amorphous InGaZnO4 with a low mass density of 5.53 g cm⁻³, O vacancy holding one H (charge 0; as H on metal; the missing O was bonded to 3 In and 1 Ga; nearest metals Ga at 1.9 Å, In at 2.3 Å, In at 2.5 Å, In at 2.8 Å and In at 2.9 Å) by LAK on r2SCAN geometries (remark: not checked against measurements; a learned potential made the glass; this form is never the stable one in HSE06) => standard deviation of the whole ESR pattern from In, Ga and H hyperfine splittings 586.9 mT, standard deviation of the whole ESR pattern from In, Ga and H hyperfine splittings (without the nucleus that adds most) 4.4 mT, participation ratio of the spin (as a share of a cell of about 170 atoms) 0.027